Calculated properties

We ran r2SCAN meta-GGA on an O atom (bonded to 1 In, 1 Ga and 1 Zn; 2.63 Å from the defect) at interstitial H (charge -1; as H on metal; nearest metals Zn at 1.6 Å, Zn at 1.7 Å, Ga at 3.0 Å, In at 3.1 Å and Zn at 3.1 Å) in low-density amorphous structure of InGaZnO₄ at 5.24 grams per cubic centimetre (remark: such values missed their lab check; a learned potential made the glass; usually not the lowest form at this charge; includes a lasting rearrangement of the glass) and found that its electric quadrupole coupling constant C_Q of the O-17 nucleus is 5.09 MHz and its quadrupole asymmetry parameter η is 0.54.